{"compound": "Sr3Fe2O5F2", "space_group": "I4/mmm", "method": "r2SCAN+U", "net magnetization [μ_B/atom]": 0.00}
{"compound": "Lu2CdTiO6", "space_group": "Pm", "method": "r2SCAN", "net magnetization [μ_B/atom]": 0.00}
{"compound": "U₃Yb₂O₂N₃", "space_group": "I4/mmm, #139", "method": "r2SCAN", "net magnetization [μ_B/atom]": 0.00}
{"compound": "MoCoNi", "space_group": "Pnma", "method": "PBEsol", "net magnetization [μ_B/atom]": 0.00}
{"compound": "Eu2FeN2H2", "space_group": "I4/mmm", "method": "r2SCAN", "net magnetization [μ_B/atom]": 2.28}
{"compound": "AuYSb", "space_group": "F4̄3m, #216", "method": "r2SCAN", "net magnetization [μ_B/atom]": 0.00}
{"compound": "ZrNiGa2", "space_group": "Cmcm", "method": "r2SCAN", "net magnetization [μ_B/atom]": 0.00}
{"compound": "Cu₂Li₄Na₃Br₁₁", "space_group": "P1̄, #2", "method": "r2SCAN", "remark": "the magnetic order is undecided", "net magnetization [μ_B/atom]": 0.10}